| formula | space group | system | theory | remark | result | lab value |
|---|---|---|---|---|---|---|
| ordered In₀.₂Al₀.₈P₀.₄As₀.₆ | Cm, no. 8 | point defect Va_P× (next to 2 Al and 2 In), 30 atoms per supercell | DFT-HSE06 | - | computed widest gap near the Fermi level 1.419 eV; computed gap between filled and empty levels 0.000 eV | - |
| In₃Ga₃PAs₅ | Pm, no. 6 | - | DFT-HSE06 | - | computed widest gap near the Fermi level 0.897 eV; computed gap between filled and empty levels 0.897 eV | - |
| SnSi6Ge7 | Cm | Bi substituting for Ge (site 7 of 7), 1 in 21 | GFN1-xTB (tight binding) | - | computed widest gap near the Fermi level 0.323 eV; computed gap between filled and empty levels 0.000 eV | - |
| lithium silver bismuth chloride (LiAg₂BiCl₆) | R3, no. 146 | point defect Va_Ag× (site 2 of 2), 30 atoms per supercell | DD-r²SCANH | - | computed widest gap near the Fermi level 4.135 eV; net spin moment of the cell 1 μB; largest spin moment on one atom 0.167 μB | - |
| La2FeAlO6 | I4/m | - | rev-vdW-DF2+U | not the ground state; doubtful | computed widest gap near the Fermi level 2.719 eV | - |
| cadmium zinc sulfide (CdZn₅S₆) | Cm, no. 8 | point defect Va_S× (site 5 of 6), 24 atoms per supercell | DFT-HSE06 | - | computed widest gap near the Fermi level 2.312 eV; computed gap between filled and empty levels 2.312 eV | - |
| cadmium mercury telluride (CdHg₂Te₃) | Pmm2, no. 25 | - | DFT-HSE06 | - | computed widest gap near the Fermi level 0.398 eV; computed gap between filled and empty levels 0.398 eV | - |
| BaMg2FeH8 | P-3m1 | - | DFT-PBEsol | - | computed widest gap near the Fermi level 1.334 eV; computed gap between filled and empty levels 1.334 eV | - |
| silver tin selenide (Ag₂SnSe₃) | Fdd2, no. 43 | - | DFT-r2SCAN | - | computed widest gap near the Fermi level 0.377 eV; computed gap between filled and empty levels 0.370 eV | Ag2SnSe3 (phase not stated): band gap = 0.81 eV (293 K, photoelectric measurements) |
| monoclinic aluminum niobate | C2/m, no. 12 | point defect Ga_Al, 16.7% Ga doping | HISS | - | computed widest gap near the Fermi level 6.043 eV; computed gap between filled and empty levels 6.043 eV | - |
| β-yttrium disilicate | - | point defect B_Si, site fraction 1/6 | r²SCAN+rVV10 | - | computed widest gap near the Fermi level 4.244 eV; computed gap between filled and empty levels 0.706 eV | - |
| SiO2 | P1 | - | DD-RSH-CAM | - | computed widest gap near the Fermi level 11.33 eV; computed gap between filled and empty levels 11.33 eV | SiO2 (hexagonal, P3121): band gap = 8.9 eV (direct) |